First-principles data

An In atom (with a share of the trapped electrons; neighbours O at 2.08, 2.10, 2.19, 2.27 and 2.38 Å; nearest metal In at 3.05 Å; 5.49 Å from the defect) at interstitial H (charge -1; as a hydroxyl; nearest metals In at 2.6 Å, Ga at 2.6 Å, In at 2.8 Å, In at 2.8 Å and In at 3.1 Å) in a-In-Ga-O (cation ratio In:Ga = 3:1) was studied in r²SCAN (remark: not checked against measurements; a learned potential made the glass; it may ionize in a larger cell; metals trap two of the electrons, and in HSE06 such forms are almost never as stable as charge +1; includes a lasting rearrangement of the glass; without the cell's charged background, about 0.2 eV higher per unit of positive charge; with the core hole its sign may differ), where its initial-state In 1s binding-energy shift (relative to its element's mean in the defect-free film) equals -0.20 eV and its initial-state In 1s binding-energy shift (relative to the same atom without the defect) equals 0.42 eV.
the Σ59 (553)[1-10] symmetric tilt grain boundary in CsCl-type RuAl was studied in RPBE (remark: not checked against measurements), where its grain boundary energy equals 1.320 J/m².
Within r²SCAN on HSE06 geometries, P on Si's site next to P on Si's site in α-quartz SiO2 (P3221) (charge +1, spin 1/2, about C1 symmetry, nucleus: O with 2 P at 1.50 to 1.93 Å, 1.93 Å from the atom with the most spin) (remark: this charge is never the stable one; in a test radical the isotropic part was over 25% off the all-electron value) is found to have an isotropic ¹⁷O hyperfine coupling a of -214 MHz and an axial ¹⁷O hyperfine coupling b (A∥ = a + 2b) of -24.8 MHz.
A surface Hf atom (bonded to 6 O, and to C of the adsorbate; 0.8 Å below the adsorbate-free surface's top heavy atom) beside intact adsorbed InMe3 on clean (-111) face of HfO2 in the monoclinic phase (surface concentration Γ = 0.76 nm⁻²) was studied in HSE06 ΔSCF on r²SCAN+rVV10 geometries (remark: its lab check passed, but had no case like this; less sure for a transition metal in a compound), where its core-level Hf 4f7/2 binding-energy shift (relative to the substrate's own line) equals 0.07 eV.
Within r²SCAN+rVV10, the reaction O-H* + MoO2Cl2 → O-MoO2Cl* + HCl (first ligand exchange) on hydroxylated h-La2O3(0001) with 10.0 OH/nm² (1.20 nm² slab cell) (remark: not checked against measurements) is found to have a reaction energy (from the separated reactants to the separated products) of -1.41 eV, a reaction energy (from the separated reactants to the separated products, at the best site found) of -1.69 eV, a reaction energy (from the separated reactants to the adsorbed products, before desorption) of -1.71 eV and a desorption energy of the gaseous product of 0.30 eV.
Within PBE0-D3(BJ)//ωB97X-D3(BJ), dissociative ionization of gaseous GaCl2(OH) to GaCl2⁺ + OH + 2e⁻ by electron impact (remark: not checked against measurements) is found to have a thermochemical threshold energy at 0 K of 12.24 eV.
Within PBEsol, interstitial C (C_i) in Al3Y (P6_3/mmc, no. 194) (remark: not checked against measurements) is found to have a formation energy relative to that of C's most stable site (extreme Al-rich limit, where a native defect costs no energy) of 0.00 eV, a formation energy relative to that of C's most stable site (extreme Y-rich limit, where a native defect costs no energy) of 0.00 eV and a formation energy relative to that of C's most stable site (chemical potentials midway between their two extremes) of 0.00 eV.
Within PBEsol on HSE06 geometries, interstitial H in HfZrO4 (Pc) (polar orthorhombic phase, Hf and Zr in alternate (001) planes, charge 0, spin 1/2, about C1 symmetry, nucleus: Zr with 7 O at 2.03 to 2.29 Å, 3.55 Å from the atom with the most spin) (remark: not checked against measurements; this charge is never the stable one) is found to have a quadrupole coupling eQVzz/h of ⁹¹Zr of 20.9 MHz.
The antiphase boundary on (110) in InP (F-43m) (after sliding sideways from the ideal structure, under 2% tensile biaxial strain in the plane, repeated every 29 Å) was studied in HSE06 on r²SCAN geometries (remark: not checked against measurements), where its calculated band gap without the fault equals 1.033 eV.
an isolated Rh⁰–Cd⁰ atom pair (lowest-energy state found, classical scattering from the repulsive branch, Cd incident on Rh at rest, as a function of laboratory energy) was studied in scalar-relativistic r²SCAN (remark: not checked against measurements), where its nuclear stopping cross section (at 209 eV) equals 537 eV Å², its nuclear stopping cross section (at 628 eV) equals 1030 eV Å², its nuclear stopping cross section (at 2092 eV) equals 1940 eV Å² and its nuclear stopping cross section (at 6277 eV) equals 3220 eV Å².
The reaction BuSH → SBu* + H* (by S-H scission, with the H going to the surface's O; BuSH = butanethiol) on Mo(110), with half a layer of O in threefold hollows (2×1) (1.12 nm² cell) was studied in optB88-vdW//r²SCAN+rVV10 (remark: r2SCAN+rVV10 missed its lab check on barriers), where its activation barrier (from the adsorbed state) equals 0.35 eV and its transition-state energy (relative to the separated reactants) equals -1.05 eV.
Within r²SCAN+rVV10, GaN (wurtzite), Ge content 12.5% of cation sites, compensating cation vacancies 4.17% of cation sites (cell and ions relaxed to zero stress, single Ga40Ge6N48 SQS cell) (remark: not checked against measurements) is found to have an electromechanical coupling kt² of 1.8 %.
the gas-phase reaction Y(iPrCp)3 → Y(iPrCp)2 + iPrCp was studied in a collision-limit estimate on ωB97M-V//PBE0-D3(BJ) (remark: not checked against measurements), where its log10 of an upper bound on the high-pressure rate constant in s⁻¹ (200 °C) equals -23.8, its log10 of an upper bound on the high-pressure rate constant in s⁻¹ (300 °C) equals -15.9 and its log10 of an upper bound on the high-pressure rate constant in s⁻¹ (400 °C) equals -10.3.
Within DD-RSH-CAM, Au incorporated on the Si sublattice (AuSi) in ordered Ge0.25Si0.75 (P-4m2, no. 115) (ordered alloy, 2g site coordinated by 2 Si and 2 Ge, mean distance 2.38 Å) (remark: this method missed its lab check) is found to have a highest stable charge of 1 e and a lowest stable charge of -1 e.
the reaction Ni(iPr-amd)* → Ni* + iPr-amd* on Si-terminated NiSi2(111) (iPr-amd: N,N'-diisopropylacetamidinate) was studied in rev-vdW-DF2 (remark: the surface itself rearranges; the barrier may be too low, as DFT didn't follow the whole path), where its Ni-N distance in the transition state (breaking bond) equals 2.99 Å, its magnitude of the transition state's imaginary frequency (rigid slab) equals 12 cm-1, its net Bader charge on the adsorbate in the transition state equals -1.06 e and its zero-point correction to the forward barrier equals -0.05 eV.
Within HSE06 on r²SCAN geometries, an O atom (bonded to 4 In; 3.14 Å from the defect) at an O vacancy (charge +2; the missing O was bonded to 4 In; nearest metals In at 2.2 Å, In at 2.4 Å, In at 2.4 Å, In at 2.7 Å and In at 4.0 Å) in a-In2O3 (remark: such values missed their lab check; a learned potential made the glass) is found to have a quadrupole coupling C_Q of ¹⁷O of 1.79 MHz.